Compound	System	Method	Remark	¹⁷O quadrupolar coupling constant C_Q [MHz]
a-InGaZnO4	O atom (bonded to 2 In and 1 Ga at 1.81 to 2.29 Å), pristine structure from quench run 3	LAK on r2SCAN geometries	such values missed their lab check; a learned potential made the glass	4.21